Calculated properties

- Zn-doped polar orthorhombic ZrO2 (Pca2₁) with Zn on 6.25% of cation sites and charge-compensating vacancies on 3.12% of O sites, unstressed, disorder represented by a single Zr30Zn2O62 quasirandom cell: PBEsol (remark: not checked against measurements) average ion-clamped dielectric constant ε_∞ 5.41
- tetragonal (P42/nmc) HfO2 with Y on 6.25% of the cation sites and Nb on 6.25% of the cation sites, stress-free, one quasi-random Hf28Y2Nb2O64 cell: HSE06 (remark: not checked against measurements; the tetragonal cell is distorted, and is tetragonal only on average; the cell is held, and may deform if free) average ion-clamped dielectric constant ε_∞ 4.47
- tetragonal (P42/nmc) ZrO2 with Al on 12.5% of the cation sites and compensating vacancies on 3.12% of the O sites, with the dopants filling adjacent cation planes in turn, normal to the polar phase's a axis, stress-free, Zr28Al4O62 cell: HSE06 (remark: not checked against measurements; the tetragonal cell is distorted, and is tetragonal only on average) average ion-clamped dielectric constant ε_∞ 4.45
- polar orthorhombic HfO2 doped with 12.5% Ce (cation-site basis), dopant-ordered by filling adjacent cation planes perpendicular to the Pca2_1 c axis in turn, fully relaxed Hf28Ce4O64 supercell: HSE06 (remark: not checked against measurements) average ion-clamped dielectric constant ε_∞ 4.57
- P21/c HfO2 with 3.12% of the cations replaced by Gd and 3.12% by Nb, unstressed, disorder represented by a single Hf30GdNbO64 quasirandom cell: HSE06 (remark: not checked against measurements) average ion-clamped dielectric constant ε_∞ 4.30
- titanium-doped Hf0.5Zr0.5O2 in the polar Pca2_1 phase, Ti on 12.5% of cation sites, unstressed, disorder represented by a single Hf14Zr14Ti4O64 quasirandom cell: HSE06 (remark: not checked against measurements) average ion-clamped dielectric constant ε_∞ 4.70
- polar orthorhombic (Pca21) HfO2 with Ti on 3.12% of the cation sites, stress-free, one quasi-random Hf31TiO64 cell: HSE06 (remark: not checked against measurements) average ion-clamped dielectric constant ε_∞ 4.47
- Hf0.5Zr0.5O2 in the tetragonal P42/nmc structure with Y replacing 12.5% of the cations, charge-balanced by vacancies on 3.12% of the O sites, +2% biaxial strain relative to the polar phase's (001) plane, lowest-energy orientation for this phase, one Hf14Zr14Y4O62 SQS cell: PBEsol (remark: not checked against measurements; the tetragonal cell is distorted, and is tetragonal only on average) average ion-clamped dielectric constant ε_∞ 5.10
- Eu-doped polar orthorhombic HfO2 (Pca2₁) with Eu on 12.5% of cation sites and charge-compensating vacancies on 3.12% of O sites, unstressed, disorder represented by a single Hf28Eu4O62 quasirandom cell: r²SCAN+rVV10 (remark: not checked against measurements) average ion-clamped dielectric constant ε_∞ 4.62
- Sc-doped polar orthorhombic ZrO2 (Pca2₁) with Sc on 12.5% of cation sites and charge-compensating vacancies on 3.12% of O sites, unstressed, disorder represented by a single Zr28Sc4O62 quasirandom cell: LDA (remark: not checked against measurements; the polar phase is strongly distorted) average ion-clamped dielectric constant ε_∞ 5.39
- ZrO2 in the tetragonal P42/nmc structure with Ba replacing 6.25% of the cations, charge-balanced by vacancies on 3.12% of the O sites, 0% biaxial strain relative to the polar phase's (001) plane, lowest-energy orientation for this phase, one Zr30Ba2O62 SQS cell: r2SCAN (remark: not checked against measurements; the tetragonal cell is distorted, and is tetragonal only on average) average ion-clamped dielectric constant ε_∞ 4.99
- Bi-doped polar orthorhombic HfO2 (Pca2₁) with Bi on 12.5% of cation sites and charge-compensating vacancies on 3.12% of O sites, unstressed, disorder represented by a single Hf28Bi4O62 quasirandom cell: r²SCAN+rVV10 (remark: not checked against measurements) average ion-clamped dielectric constant ε_∞ 4.92
- P21/c HfO2 with 3.12% of the cations replaced by In and 3.12% by Nb, unstressed, disorder represented by a single Hf30InNbO64 quasirandom cell: r²SCAN+rVV10 (remark: not checked against measurements) average ion-clamped dielectric constant ε_∞ 4.64
- cation-codoped polar orthorhombic ZrO2 containing Sc (12.5% of cation sites) and Ta (12.5% of cation sites), unstressed, disorder represented by a single Zr24Sc4Ta4O64 quasirandom cell: PBEsol (remark: not checked against measurements) average ion-clamped dielectric constant ε_∞ 5.57
- Hf0.5Zr0.5O2 in the tetragonal P42/nmc phase with 3.12% magnesium and 3.12% tungsten substitution on the cation sublattice, unstressed, disorder represented by a single Hf15Zr15MgWO64 quasirandom cell: PBEsol (remark: not checked against measurements; the cell is held, and may deform if free; the atoms moved further after the cell was relaxed, which leaves some stress) average ion-clamped dielectric constant ε_∞ 5.36
- monoclinic (P21/c) Hf0.5Zr0.5O2 with Gd on 6.25% of the cation sites, Ce on 3.12% of the cation sites and compensating vacancies on 1.56% of the O sites, stress-free, one quasi-random Zr15Hf14Gd2CeO63 cell: HSE06 (remark: not checked against measurements) average ion-clamped dielectric constant ε_∞ 4.36